| Formula | Symmetry | System | Method | Remark | Surface energy per unit area [J/m2] |
|---|---|---|---|---|---|
| tetragonal SrCd2Ge2 | I4/mmm | (100) surface plane, 4.5 Å thick | rev-vdW-DF2 | doubtful: it includes the strain energy of another functional's geometry | 0.76 |
| Ba6Sr8Ni | R-3 | (11-20) surface, 11.3 Å film | r2SCAN | - | 0.38 |
| monoclinic Sc2Zr2O7 | C2/m | (110) surface plane, 5.3 Å thick | r2SCAN | - | 1.10 |
| rhombohedral Co3PtCu3 | R3m | (11-20) surface plane, 6.4 Å thick | MACE-MPA-0 (machine-learned potential) | - | 1.72 |
| CdGa4Bi4S | R3m | (010) surface, 4.4 Å film | HISS | doubtful: it includes the strain energy of another functional's geometry | 0.31 |
| hexagonal Ti2Co3Si | P63/mmc | (10-10) surface plane, 12.4 Å thick | HSE06 | doubtful: it includes the strain energy of another functional's geometry | 2.83 |
| hexagonal LuTeH | P-6m2 | (11-20) surface plane, 5.8 Å thick | PBEsol | - | 1.01 |
| Co2Pd3 | R-3m | (10-11) surface, 4.6 Å film | PBEsol | - | 2.08 |
| hexagonal Sc3Pt2Ga3 | P-62m | (10-10) surface plane, 12.2 Å thick | optB88-vdW | doubtful: it includes the strain energy of another functional's geometry | 1.64 |
| Rb4NiO4 | C2/m | (010) surface, 12.7 Å film | MACE-MPA-0 (machine-learned potential) | - | 0.47 |
| CdHg2Zn2S5 | R3m | (11-20) surface, 8.0 Å film | r2SCAN+SOC | doubtful: it includes the strain energy of another functional's geometry | 0.30 |
| tetragonal Sc4PdGa3 | P4/mmm | (110) surface plane, 11.7 Å thick | GAM | doubtful: it includes the strain energy of another functional's geometry | 1.43 |
| monoclinic La2ScTiO6 | P21/c | (010) surface plane, 8.5 Å thick | MACE-MPA-0 (machine-learned potential) | - | 0.88 |
| cubic Bi5Se8 | F-43m | (001) surface plane, 6.0 Å thick | LDA | - | 0.23 |
| cubic Cs2MnBr6 | Fm-3m | (111) surface plane, 12.2 Å thick | HISS | doubtful: it includes the strain energy of another functional's geometry | 0.06 |
| InAlSb2 | P-4m2 | (100) surface, 15.7 Å film | PET-OMAD-S (machine-learned potential) | - | 0.50 |